{"compound": "Ca2GeB2O7", "space_group": "P-421m, No. 113", "method": "r2SCAN", "rms displacement at 298 K (O, c) [Å]": 0.070, "rms displacement at 298 K (O, perpendicular to c) [Å]": 0.075}
{"compound": "Al3AuLa", "space_group": "I4mm, No. 107", "method": "r2SCAN", "resistivity at 300 K (a) [μΩ cm]": 14, "resistivity at 300 K (c) [μΩ cm]": 16}
{"compound": "yavapaiite-type BaGeP2O8", "system": "temp. 600 K", "method": "r2SCAN", "lattice thermal conductivity [W/(m K)]": 1.9, "isotopically pure lattice thermal conductivity [W/(m K)]": 1.9, "lattice thermal conductivity in 100 nm grains [W/(m K)]": 1.7, "lattice thermal diffusivity [mm²/s]": 0.69, "isochoric heat capacity [MJ/(m³ K)]": 2.74, "heat capacity weighted anharmonic linewidth percent of frequency": 4.6}
{"compound": "NbBr4", "space_group": "C2/m, No. 12", "method": "r2SCAN+rVV10", "energy above hull [meV/atom]": 0.0, "cohesive energy [eV/atom]": 3.60, "density [g/cm³]": 4.77, "expt.": "NbBr4 (orthorhombic): density 4.86 g/cm³ (X-ray density)"}
{"compound": "InBiTeO6", "space_group": "P-31c, No. 163", "system": "temp. 600 K", "method": "r2SCAN", "lattice thermal conductivity [W/(m K)]": 2.2, "isotopically pure lattice thermal conductivity [W/(m K)]": 2.2, "lattice thermal conductivity in 100 nm grains [W/(m K)]": 1.9, "lattice thermal diffusivity [mm²/s]": 0.80, "isochoric heat capacity [MJ/(m³ K)]": 2.79, "heat capacity weighted anharmonic linewidth percent of frequency": 3.8}
{"compound": "Ba2Ru3O8", "space_group": "C2/m", "method": "r2SCAN", "vibrational free energy (50 K) [meV/atom]": 61, "vibrational free energy (100 K) [meV/atom]": 59, "vibrational free energy (200 K) [meV/atom]": 48, "vibrational free energy (298 K) [meV/atom]": 29, "vibrational free energy (600 K) [meV/atom]": -64, "vibrational free energy (1000 K) [meV/atom]": -245}
{"compound": "SnIn4Se8", "space_group": "R3m, No. 160", "method": "r2SCAN+rVV10", "rms displacement along one axis at 298 K (In) [Å]": 0.138, "rms displacement along one axis at 298 K (Sn) [Å]": 0.133, "rms displacement along one axis at 298 K (Se) [Å]": 0.126}
{"compound": "Mg3CaSiN4", "space_group": "I41/a, No. 88", "method": "r2SCAN", "static permittivity": 14.2}
{"compound": "C40 CrSi2", "space_group": "P6222, No. 180", "method": "r2SCAN", "isochoric specific heat at 298 K [J/(g K)]": 0.555}
{"compound": "N2H8NaAlF6", "space_group": "Fm-3m, No. 225", "method": "r2SCAN", "remark": "has imaginary modes; without LO-TO splitting", "top optical phonon [cm-1]": 3490}
{"compound": "Ti2MnGeO6", "space_group": "R3, No. 146", "method": "r2SCAN+U", "vibrational free energy (50 K) [meV/atom]": 61, "vibrational free energy (100 K) [meV/atom]": 60, "vibrational free energy (200 K) [meV/atom]": 50, "vibrational free energy (298 K) [meV/atom]": 33, "vibrational free energy (600 K) [meV/atom]": -57, "vibrational free energy (1000 K) [meV/atom]": -233}
{"compound": "ZnSrPF", "space_group": "P4/nmm, No. 129", "method": "r2SCAN", "vibrational free energy (50 K) [meV/atom]": 36, "vibrational free energy (100 K) [meV/atom]": 32, "vibrational free energy (200 K) [meV/atom]": 16, "vibrational free energy (298 K) [meV/atom]": -11, "vibrational free energy (600 K) [meV/atom]": -135, "vibrational free energy (1000 K) [meV/atom]": -359}
{"compound": "low-temperature 2H-MnBaO3", "system": "temp. 600 K", "method": "r2SCAN+U", "lattice thermal conductivity (a) [W/(m K)]": 1.3, "lattice thermal conductivity (b) [W/(m K)]": 1.3, "lattice thermal conductivity (c) [W/(m K)]": 16}
{"compound": "PdSnSe3", "space_group": "C2/m", "system": "at 300 K", "method": "r2SCAN+rVV10", "frequency below which heat is carried in 100 nm grains (50%) [cm-1]": 58, "frequency below which heat is carried in 100 nm grains (90%) [cm-1]": 104}
{"compound": "2H-CoAgO2", "space_group": "P63/mmc, No. 194", "system": "temp. 600 K", "method": "r2SCAN+U", "frequency below which heat is carried (50%) [cm-1]": 158, "frequency below which heat is carried (90%) [cm-1]": 329}
{"compound": "ordered Hf0.5Zr0.5S3", "space_group": "Pm, No. 6", "method": "r2SCAN+rVV10", "rms displacement along one axis at 0 K (Hf) [Å]": 0.031, "rms displacement along one axis at 0 K (Zr) [Å]": 0.036, "rms displacement along one axis at 0 K (S) [Å]": 0.051}